Simulation summary

compound  space group  case  functional  (+3/+2) defect level above the top of the valence band [eV]  (+3/+2) defect level below the bottom of the conduction band [eV]  (+2/-1) defect level above the top of the valence band [eV]  (+2/-1) defect level below the bottom of the conduction band [eV]
Ba2LaNbO6  C2/m  Mg on La's site  HSE06  0.37  4.21  1.22  3.36